PtAsS in Pmn21, no. 31 by SevenNet-l3i5 (machine-learned potential) => frequency of the lowest Γ-point optical mode (negative values denote imaginary frequencies) 65.30 1/cm
Pb2SeTe in P-3m1 by DFT-PBEsol => frequency of the lowest Γ-point optical mode (negative values denote imaginary frequencies) 22.14 1/cm
CrAu8 in I4/mmm by DFT-PBEsol => frequency of the lowest Γ-point optical mode (negative values denote imaginary frequencies) 64.44 1/cm
Hf2SiO in P63/mmc, no. 194, +0.5% biaxial strain in the (0001) plane by DFT-PBEsol => frequency of the lowest Γ-point optical mode (negative values denote imaginary frequencies) 60.50 1/cm
Al2Co3Mo3 in R32, no. 155, at 12 GPa by DFT-PBEsol => frequency of the lowest Γ-point optical mode (negative values denote imaginary frequencies) 79.87 1/cm
Ga2La3 in I4/mmm, no. 139, +3% biaxial strain in the (001) plane by DFT (r2SCAN) => frequency of the lowest Γ-point optical mode (negative values denote imaginary frequencies) 32.88 1/cm
PbSn2Fe3 in P-6m2, no. 187 by DFT-PBEsol => frequency of the lowest Γ-point optical mode (negative values denote imaginary frequencies) 78.70 1/cm
Ru7Co in Fm-3m, no. 225 by SOGGA => frequency of the lowest Γ-point optical mode (negative values denote imaginary frequencies) 118.7 1/cm
HfSrP2O8 in P-3, no. 147 by HISS+SOC => frequency of the lowest Γ-point optical mode (negative values denote imaginary frequencies) -50.87 1/cm
NbLiSe3 in R3c, no. 161 by DFT-PBEsol => frequency of the lowest Γ-point optical mode (negative values denote imaginary frequencies) 32.78 1/cm
TiNbVW in F-43m, at 3 GPa by DFT (r2SCAN) => frequency of the lowest Γ-point optical mode (negative values denote imaginary frequencies) 168.7 1/cm
Zn2HgMgS4 in P3m1, no. 156 by DFT (r2SCAN) => frequency of the lowest Γ-point optical mode (negative values denote imaginary frequencies) 31.07 1/cm